[vdW-DF-cx] (0001)-oriented Pt₂AuAg₃ surface in P3̄m1, trigonal, film thickness 7.1 Å (remark: doubtful: it includes the strain energy of another functional's geometry): E_surf = 1.5 J/m2
[DFT-PBEsol] (010)-oriented Mg₅Rh₆Sn surface in Cmmm, orthorhombic, film thickness 19.7 Å: E_surf = 1.8 J/m2
[HSE12] (100)-oriented Ba₂Au₅Ga surface in I4mm, tetragonal, film thickness 9.8 Å (remark: doubtful: it includes the strain energy of another functional's geometry): E_surf = 0.6 J/m2
[PET-OMat-S (machine-learned potential)] (111)-oriented Nb₂Ru₆B surface in Fm3̄m, cubic, film thickness 13.6 Å: E_surf = 2.3 J/m2
[HSE12s] (001)-oriented SrMg₄Ag₂ surface in P4₂/mnm, tetragonal, film thickness 6.8 Å (remark: doubtful: it includes the strain energy of another functional's geometry): E_surf = 0.8 J/m2
[EAM (force field)] (110)-oriented Mg₂CuAl surface in P4mm, tetragonal, film thickness 4.2 Å: E_surf = 0.8 J/m2
[hybrid DFT (HSE06)] (101̄0)-oriented Ca₃IrAl₃Si₂ surface in P6̄2m, hexagonal, film thickness 11.8 Å (remark: doubtful: it includes the strain energy of another functional's geometry): E_surf = 1.1 J/m2
[HSEsol+SOC] (112̄0)-oriented ordered In₀.₅Al₀.₅P₀.₅Sb₀.₅ surface in R3m, rhombohedral, film thickness 8.4 Å (remark: doubtful: it includes the strain energy of another functional's geometry): E_surf = 0.4 J/m2
[HISS] (001)-oriented Cu₂Al surface in I4₁/amd, tetragonal, film thickness 16.7 Å (remark: doubtful: it includes the strain energy of another functional's geometry): E_surf = 1.5 J/m2
[hybrid DFT (HSE06)] (001)-oriented ZrTa₅Mo₆ surface in Immm, orthorhombic, film thickness 6.8 Å (remark: doubtful: it includes the strain energy of another functional's geometry): E_surf = 3.0 J/m2
[DFT-PBEsol] (100)-oriented BaMgCu surface in P4/nmm, tetragonal, film thickness 10.8 Å: E_surf = 0.7 J/m2
[DFT-PBEsol] (100)-oriented KRh₂P₂ surface in I4/mmm, tetragonal, film thickness 5.8 Å: E_surf = 1.2 J/m2